Computed values

Formula  Symmetry  System  Functional  Remark  Result  experiment
ZnO  I4/m  (110) surface plane, 5.8 Å film  HSE06  -  calculated band gap 3.24 eV  bulk ZnO (adamantine, P63mc): band gap 3.3 eV (300 K)
LaAgSe2O8  P-3m1  -  PBEsol  -  formation enthalpy -1.27 eV/atom  -
Co4PtNi8  C2/m  (100) surface plane, 3.9 Å film  SevenNet-0 (machine-learned potential)  -  surface energy γ 2.49 J m-2  -
ZrNbSe4  P2/m  freestanding sheet, 1 layer  HISS+SOC  doubtful  WF 5.21 eV  -